Computed values

r2SCAN+rVV10 predicts that BaSr2MgBr8 in P2/m has an electron mass (along b) of 0.41 m_e, an electron mass (along a) of 0.47 m_e and an electron mass (along c) of 0.50 m_e. r2SCAN+U gives SrMnTeO6 in P312 an electron mass (in the ab plane) of 7.7 m_e and an electron mass (along c) of 9.0 m_e. r2SCAN gives CsTl2MgF5 in No. 71 an electron mass (along a) of 0.43 m_e, an electron mass (along b) of 0.67 m_e and an electron mass (along c) of 1.2 m_e. r2SCAN+rVV10 gives Ba3Te2Se in No. 71 an electron mass (along b) of 0.36 m_e, an electron mass (along a) of 0.42 m_e and an electron mass (along c) of 0.44 m_e. r2SCAN predicts that Ca2Zr7O16 in No. 148 has an electron mass (in the ab plane) of 6.6 m_e and an electron mass (along c) of 2.5 m_e. r2SCAN+rVV10 predicts that AmBrCl in No. 62 has an electron mass (along a) of 0.58 m_e, an electron mass (along c) of 0.59 m_e and an electron mass (along b) of 0.64 m_e. r2SCAN predicts that K3Cm(AsO4)2 in No. 11 has an electron mass (at 12° from the normal to the bc plane) of 0.54 m_e and an electron mass (across that direction) of 0.47 m_e. r2SCAN predicts that Li2O2 in No. 189 has an electron mass (in the ab plane) of 14 m_e and an electron mass (along c) of 0.28 m_e. r2SCAN+rVV10 predicts that InI2 in No. 52 has an electron mass (along b) of 0.44 m_e, an electron mass (along a) of 0.45 m_e and an electron mass (along c) of 0.48 m_e. r2SCAN gives LiScTeS4 in No. 74 an electron mass (along b) of 0.18 m_e, an electron mass (along c) of 0.57 m_e and an electron mass (along a) of 0.62 m_e. r2SCAN+rVV10 predicts that Ca3BiP in No. 15 has an electron mass (along b) of 0.15 m_e, an electron mass (at 2° from [101]) of 0.20 m_e and an electron mass (along [10−1]) of 0.40 m_e. r2SCAN+rVV10 gives C10H10ClNO in No. 4 an electron mass (at 3° from the normal to the bc plane) of 2.6 m_e, an electron mass (at 3° from c) of 7.7 m_e and an electron mass (along b) of 36 m_e. r2SCAN gives CdReO4Cl in No. 12 an electron mass (along b) of 2.2 m_e, an electron mass (at 3° from [101]) of 6.0 m_e and an electron mass (at 7° from [10−1]) of 24 m_e. r2SCAN gives AgCuInF6 in C2/c an electron mass (along b) of 24 m_e. r2SCAN predicts that SrEuAg2Te2F2 in No. 99 has an electron mass (in the ab plane) of 0.24 m_e and an electron mass (along c) of 0.33 m_e. r2SCAN+U predicts that BaTi8O16 in No. 2 has an electron mass (along a) of 4.2 m_e, an electron mass (at 7° from the normal to the ac plane) of 15 m_e and an electron mass (at 9° from the normal to the ab plane) of 40 m_e. r2SCAN+rVV10 predicts that Rb3CaSn2Cl9 in P-3m1 has an electron mass (in the ab plane) of 0.59 m_e and an electron mass (along c) of 1.2 m_e. r2SCAN+rVV10 predicts that RaPb2Br6 in No. 162 has an electron mass (in the ab plane) of 0.44 m_e and an electron mass (along c) of 0.93 m_e. r2SCAN gives KLuP2O7 in No. 14 an electron mass (at 15° from [10−1]) of 0.52 m_e, an electron mass (along b) of 0.53 m_e and an electron mass (at 7° from [101]) of 0.58 m_e. r2SCAN predicts that Cd2GeAs4 in No. 62 has an electron mass (along c) of 0.10 m_e, an electron mass (along b) of 0.18 m_e and an electron mass (along a) of 0.29 m_e. r2SCAN+rVV10 gives ZnGa2Te4 in No. 111 an electron mass (in the ab plane) of 0.33 m_e and an electron mass (along c) of 0.23 m_e. r2SCAN+rVV10 gives KTl2InCl6 in No. 148 an electron mass (in the ab plane) of 4.4 m_e and an electron mass (along c) of 1.4 m_e. r2SCAN+rVV10 predicts that InIBr2 in No. 12 has an electron mass (at 15° from [101]) of 0.73 m_e, an electron mass (at 15° from [10−1]) of 0.85 m_e and an electron mass (along b) of 3.7 m_e. r2SCAN+rVV10 gives (C6H8N4)Cl2 in No. 12 an electron mass (at 22° from the normal to the ab plane) of 1.7 m_e, an electron mass (along b) of 2.0 m_e and an electron mass (at 3° from [10−1]) of 4.7 m_e.